Calculations on lithium hexafluoroplatinate(IV) (space group #162) with DFT-r2SCAN yield a ρ$_{calc}$ of 5.77 g/cm³, an energy relative to the most stable decomposition products of 12 meV per atom and a cohesive energy E$_{c}$ of 3.91 eV per atom. Experimentally, Li2PtF6 (Na2SnF6 type, P21/c) has a density of 5.33 g/cm³ (direct density measurement).

With DFT-r2SCAN, we obtain for BaLu$_{11}$Ir$_{12}$ (space group #123) a ρ$_{calc}$ of 15.84 g/cm³, an energy relative to the most stable decomposition products of 55 meV per atom, a cohesive energy E$_{c}$ of 6.54 eV per atom and a density of states at the Fermi energy of 0.35 per eV per atom.